Calculated properties

amorphous ternary oxide containing indium and gallium in a mole ratio of 3 to 1, O atom (neighbours In at 2.03 Å (which has 5 O), In at 2.10 Å (6 O), In at 2.10 Å (6 O)), defect-free, melt-quenched sample 4, broadened by 1 eV, energy scale aligned to the experimental peak of ZnO; LAK with a full core hole on r2SCAN geometries (remark: not checked against measurements; a learned potential made the glass); peak cross-section of the O K-edge absorption (1st of 2 peaks): 0.79 Mb; peak cross-section of the O K-edge absorption (2nd of 2 peaks): 0.93 Mb
Cl-transfer step from adsorbed BCl2 to the Ni(111) surface, BCl2* → BCl* + Cl*; rev-vdW-DF2 (remark: not checked against measurements); reaction energy (each species adsorbed separately): -0.95 eV